Task: estimate the PBEsol result for HfO₂ (polar orthorhombic Pca2₁) doped with Ca on 3.12% of the cation sublattice and charge-balanced by vacancies on 1.56% of O sites ((111) film at -3% biaxial strain, one quasi-random Hf31CaO63 cell, single domain, axis 1 the long one and 3 along the polarization as counted from fluorite) (remark: not checked against measurements).
Answer: C44 88 GPa, C55 90 GPa and C66 128 GPa

Q: What does r2SCAN-D4//ωB97X-D3(BJ) give for the gas-phase ion-pair formation e⁻ + B(CF3)Cl2 → B(CF3)Cl⁺ + Cl⁻ + e⁻ (remark: not checked against measurements)?
A: The minimum energy thermochemically required for the reaction at 0 K is 9.84 eV.

Task: estimate the r2SCAN result for a Ta atom (bonded to 5 N at 2.04 to 2.31 Å; 2.0 Å from the defect's centre; in the electrode's outer plane) at an O vacancy (2.0 Å into the amorphous Al2O3 from the electrode's outer plane) in a stack of amorphous Al₂O₃ capacitor with TaN(001) electrodes and 4.8 excess O atoms per nm² (remark: one small model of the interface; the stack has a lower, rebuilt form; a lower structure may be missing).
Answer: ground-state atoms-in-molecules (AIM) charge on Ta 1.67 e

Task: estimate the r2SCAN+rVV10 result for a surface O atom (bonded to Si, and to Ga of the adsorbate; 0.3 Å below the adsorbate-free surface's top heavy atom) beside the adsorbed product of the step O-H* + GaMe3 → O-GaMe2* + CH4 on α-cristobalite SiO2(101) with 4.9 single silanols per nm² (coverage 0.61 per nm²) (remark: the product may have lower forms).
Answer: O-Si bond distance 1.59 Å and O–Ga bond length to the adsorbate 1.87 Å

Task: estimate the HSE06 on r2SCAN geometries result for an O atom (neighbours Ga at 1.83 Å (which has 3 O), In at 2.12 Å (5 O), In at 2.14 Å (6 O); 2.92 Å from the defect) at an O vacancy holding one H (charge 0; as H on metal; the missing O was bonded to 2 Ga and 1 Zn; nearest metals Zn at 1.7 Å, Ga at 1.7 Å, Ga at 2.7 Å, Ga at 3.6 Å and In at 3.8 Å) in low-density amorphous structure of InGaZnO₄ at 4.75 grams per cubic centimetre (remark: a learned potential made the glass; it may ionize in a larger cell; this form is never the stable one in HSE06).
Answer: atomic s spin population ρs in the PAW sphere 0.008 electrons and l = 1 projected spin population in the atom's PAW augmentation sphere 0.037 electrons

Q: What does r2SCAN on PBEsol geometries give for randomly placed interstitial C atoms in NiSi (#62) (12.0 per 100 lattice sites, begun on the site that a learned potential chose) (remark: the interstitials may not be on their most stable site; the lattice partly rebuilt itself on relaxing; a cell changed shape, which a film might not allow)?
A: The estimated relative weight of Ni states in the Fermi-level PDOS is 80 %, the estimated relative weight of Si states in the Fermi-level PDOS is 15 % and the estimated relative weight of C states in the Fermi-level PDOS is 5 %.

Task: estimate the r2SCAN+rVV10 result for fluorinated monoclinic HfO2(001), with 7.6 bridging F per nm², after replacing 1.9 O per nm² by 2 F each (1.05 nm² cell) (remark: the starting surface has a lower form).
Answer: N_broken (back bonds, per cell) 0.0

Task: estimate the transition-state theory on r2SCAN+rVV10 result for the reaction MoCl5 → MoCl4* + Cl* at a full inhibitor layer of (dimethylamino)trimethylsilane (bound by SiMe3(NMe2) → SiC3H9* + C2H6N*; 1.3 per nm²) on bare C54-TiSi2(001) (1.57 nm² cell, gas at 10 Pa) (remark: not checked against measurements; from a constrained structure, not a true saddle; other bonds change too; the slab has a lower form; with estimated vibrations).
Answer: decadic logarithm of the reverse reaction rate constant, k in s⁻¹, at 400 °C 4.5

Q: What does rev-vdW-DF2 give for Mo(PF3)5 adsorbed on Si-terminated Mo3Si(110) (remark: a ligand is bound by another atom than usual)?
A: The net adsorbate charge (Bader partitioning of the electron density) is -0.60 e, the change in work function due to adsorption of one adsorbate per 2.03 nm² is 0.54 eV and the highest harmonic wavenumber of the adsorbate is 868 cm⁻¹.

Q: What does RPBE ΔSCF on r2SCAN+rVV10 geometries give for an S atom (bonded to H and C, and to 2 Mo of the surface) of intact adsorbed HexSH on clean Mo(110) (coverage 0.89 per nm²) (remark: its lab check passed, but had no case like this; at best metastable, as a reacted form is lower)?
A: The S 2p3/2 binding energy (referenced to the Fermi level, calibrated to one measured line) is 164.02 eV.

Q: What does HSE06 on r2SCAN+rVV10 geometries give for antipolar o-Hf₀.₅Zr₀.₅O₂ (Pbca) with Ge substituted at 6.25% of the cation sites (clamped to the polar phase's (111) plane at -2% biaxial strain, in its own lowest orientation, one quasi-random Hf15Zr15Ge2O64 cell) (remark: not checked against measurements)?
A: The highest occupied electronic level measured from that of the polar Pca2_1 film, with energies lined up at the anions is 0.09 eV and the conduction-band offset relative to the polar Pca21 film (anion-aligned) is -0.25 eV.

Task: estimate the r2SCAN+rVV10 result for polar orthorhombic (Pca21) Hf0.5Zr0.5O2 with Gd on 6.25% of the cation sites and compensating vacancies on 1.56% of the O sites (clamped to the polar phase's (001) plane at -2% biaxial strain, in its own lowest orientation, one quasi-random Hf15Zr15Gd2O63 cell).
Answer: cell volume normalized per cation site 33.85 Å^3 and average in-plane normal stress, (σ1 + σ2)/2, tension positive -1.0 GPa

Q: What does ωB97M-V//ωB97X-D3(BJ) give for the gas-phase ion-pair formation e⁻ + RhCp(C2Me2) → Rh(C2Me2)⁺ + Cp⁻ + e⁻ (C2Me2: 2-butyne) (remark: not checked against measurements; a ground state's spin is unsure)?
A: The minimum energy thermochemically required for the reaction at 0 K is 8.75 eV.

Q: What does harmonic transition-state theory on r2SCAN+rVV10//rev-vdW-DF2 give for the splitting of surface-bound OH into adsorbed hydrogen and oxygen atoms on Co/Si-terminated CoSi(100) (remark: the same calculation in rev-vdW-DF2 missed its lab check on barriers; the energy of spin polarization is rev-vdW-DF2's; the slab's lower magnetic state isn't used)?
A: The log10 kf(200 °C) in s⁻¹ is 1.6, the log10 kf(300 °C) in s⁻¹ is 3.6, the log10 kf(400 °C) in s⁻¹ is 5.0 and the log10 of the reverse rate coefficient in s⁻¹ per surface site at 300 °C, for unit coverages of the reacting species is 5.1.

Q: What does r2SCAN-D4//ωB97X-D3(BJ) give for the gas-phase dissociative electron attachment e⁻ + YCl2(NCO) → YCl2⁻ + NCO (remark: not checked against measurements)?
A: The minimum energy thermochemically required for the reaction at 0 K is 4.03 eV.

Task: estimate the a collision-limit estimate on ωB97M-V//PBE0-D3(BJ) result for the gas-phase reaction Hf(MeCp)(OtBu)3 → Hf(MeCp)(OtBu)2 + OtBu (remark: not checked against measurements).
Answer: log10 of the upper limit to the high-pressure-limit rate constant (s⁻¹) at 200 °C -32.8, log10 of the upper limit to the high-pressure-limit rate constant (s⁻¹) at 300 °C -23.4 and log10 of the upper limit to the high-pressure-limit rate constant (s⁻¹) at 400 °C -16.9

Q: What does PBE0-D3(BJ)//ωB97X-D3(BJ) give for the gas-phase ion-pair formation e⁻ + MoO2Cl(OMe) → MoO2(OMe)⁺ + Cl⁻ + e⁻ (remark: not checked against measurements)?
A: The minimum energy thermochemically required for the reaction at 0 K is 9.38 eV.

Task: estimate the optB86b-vdW on r2SCAN geometries result for a Li substitutional on Al in CuAl₂ (#140) (remark: not checked against measurements).
Answer: solution energy of Li relative to bulk Li and bulk Al 0.09 eV

Task: estimate the scalar-relativistic MP2 result for an isolated pair of neutral Ni and Rb atoms (lowest electronic state found, relative to the separate atoms) (remark: not checked against measurements).
Answer: energy relative to the separated atoms at R = 0.35 Å 4590.6 eV, energy relative to the separated atoms at R = 0.4 Å 3176.0 eV, energy relative to the separated atoms at R = 0.45 Å 2284.0 eV, energy relative to the separated atoms at R = 0.5 Å 1667.6 eV, energy relative to the separated atoms at R = 0.6 Å 934.4 eV and energy relative to the separated atoms at R = 0.7 Å 539.0 eV

Task: estimate the r2SCAN result for an O atom (bonded to 2 In and 1 Ga; 2.12 Å from the defect) at interstitial H (charge +1; as a hydroxyl; nearest metals Ga at 2.5 Å, In at 2.7 Å, Ga at 2.9 Å, Ga at 3.2 Å and In at 3.2 Å) in amorphous In-Ga oxide (In:Ga = 3:1) (remark: such values missed their lab check; a learned potential made the glass).
Answer: ¹⁷O quadrupolar coupling constant C_Q 3.88 MHz and η (EFG) 0.20

Task: estimate the r2SCAN result for a recoiling Si atom in SiGe (#216) (bonded to 4 Ge, 144-atom cell at 0 K, kicked along [-1 1 0.2], 43° from pointing at a bonded neighbour, on a line that passes 0.5 Å from the Si atom 3.9 Å ahead, one trajectory after a recoil of 11.9 eV) (remark: not checked against measurements).
Answer: maximum potential energy along the trajectory relative to the perfect crystal 10.27 eV

Q: What does r2SCAN-D4//ωB97X-D3(BJ) give for the gas-phase dissociation In(acac) → In + acac (acac: acetylacetonato) (remark: not checked against measurements)?
A: The bond cleavage energy at 0 K is 3.87 eV.

Q: What does rev-vdW-DF2 give for the formation of HCOO* and H* from HCOOH* on the Rh(111) slab with Cp preadsorbed at a surface density of 1.9 nm⁻² (1.57 nm² cell)?
A: The O–H distance in the transition state, breaking bond is 1.40 Å, the abs(ν_imag) at the TS, rigid slab is 875 cm⁻¹, the net adsorbate charge at the transition state from Bader analysis is -0.38 e and the change in forward activation energy on including zero-point energy is -0.18 eV.

Task: estimate the binary-encounter-Bethe (BEB) theory on Hartree-Fock orbitals with an ωB97M-V threshold result for gaseous ZrF4(NCMe) (name: (acetonitrile)tetrafluorozirconium) (remark: not checked against measurements; its ionization threshold is unsure; Hartree-Fock's electronic state may differ from DFT's).
Answer: maximum of the total ionization cross section σ_ion(E) for electron collisions 12.4 Å² and electron impact energy at maximum σ_ion 106 eV

Q: What does rev-vdW-DF2 give for an ordered monolayer of the phosphonic acid C7H9O3P (R-PO(OH)2 → RPO3H* + H*, R = benzyl, H* on a surface anion) on bare (111) surface of Cu₂O (4.84 molecules per nm², 3 per cell) (remark: this kind of calculation missed its lab check; such changes were mostly too negative; a non-stoichiometric surface may be more stable; not every molecule is bonded to the surface; protons moved, so the layer isn't quite the equation's product; includes a rearrangement of the surface)?
A: The coating-induced vacuum level shift without band bending is -0.95 eV.

Task: estimate the PBEsol result for Y₃Pt₂Ga₉ (#71) (r2SCAN structure, axes a < b < c).
Answer: ballistic conductance per unit area across the (111) plane 0.414 ×10¹⁵ S/m²

Task: estimate the r2SCAN+rVV10 result for one Pt atom on free-standing single-layer h-BN with a tetravacancy (one N and its three neighbours) where O replaces each of the 6 rim atoms (where it lands).
Answer: QTAIM charge of Pt 0.00 e, Hirshfeld moment on Pt 0.00 μ_B, total magnetic moment 0 μ_B, shortest Pt–O distance d_min 1.99 Å and shortest Pt–B distance d_min 2.34 Å

Task: estimate the transition-state theory on r2SCAN+rVV10 result for the reaction Ru(EtCp)2 → C14H17Ru* + H* (by C-H scission; Ru(EtCp)2 = bis(ethylcyclopentadienyl)ruthenium) at a full inhibitor layer of acetic acid (bound by AcOH → C2H3O2* + ½ H2; 7.6 per nm²) on bare Ru(0001) (1.57 nm² cell, gas at 10 Pa) (remark: not checked against measurements; from a constrained structure, not a true saddle; the final products' energy is unknown; the inhibitors move aside, over an unknown barrier; with estimated vibrations).
Answer: log10 of the site-normalised net rate (s⁻¹) at 150 °C, parallel reactions not considered -35.0, log10 of the site-normalised net rate (s⁻¹) at 250 °C, parallel reactions not considered -28.6 and log10 of the site-normalised net rate (s⁻¹) at 350 °C, parallel reactions not considered -24.3

Q: What does r2SCAN on HSE06 geometries give for interstitial H next to interstitial H in h-BN (P63/mmc) (at the measured lattice, charge -1, spin 1/2, about C2h symmetry) (remark: this charge is never the stable one)?
A: The total spin population on the B atoms is 0.39 electrons, the total spin population on the H atoms is 0.40 electrons and the total spin population on the N atoms is 0.21 electrons.

Task: estimate the optB88-vdW//rev-vdW-DF2 result for NH₂ overlayer on CoAl(110) with both Al and Co exposed (0.91 nm² cell) (remark: not checked against measurements; the program warned about an electronic state).
Answer: average formation energy per adsorbate at a coverage of 6.6 nm⁻², relative to gas-phase NH₃ and H₂ -0.58 eV

Q: What does r2SCAN+rVV10 give for Sr-doped monoclinic Hf₀.₅Zr₀.₅O₂ (P21/c) with Sr on 3.12% of cation sites and charge-compensating vacancies on 1.56% of O sites (stress-free, one quasi-random Zr16Hf15SrO63 cell)?
A: The Z*(Sr), mean is 2.67 e, the Z*(Hf), mean is 5.16 e, the Z*(Zr), mean is 5.23 e and the Z*(O), mean is -2.60 e.

Q: What does r2SCAN+rVV10 give for ZrO₂ (polar orthorhombic Pca2₁) doped with Ca on 3.12% of the cation sublattice and charge-balanced by vacancies on 1.56% of O sites ((001) film at +1% biaxial strain, one quasi-random Zr31CaO63 cell, uniform polarization reversal with oxygen crossing the cation planes, through Pbcm) (remark: this method missed its lab check; real films switch at far lower fields)?
A: The ideal coercive field from the steepest point of the switching energy profile, forward is 14.6 MV/cm and the Ec,int from the path's maximum slope, backward direction is 14.5 MV/cm.